Simulation summary

HISS run on O vacancy with added N near the amorphous HfO2/amorphous SiO2 interface, d_int = 0.8 Å (in a-SiO2, from interface #1) (remark: one site in one model; shallow levels aren't counted) finished: equilibrium charge state for EF = E_VBM of a-HfO2 = 1 e, stable charge state at the CBM of amorphous HfO2 = -1 e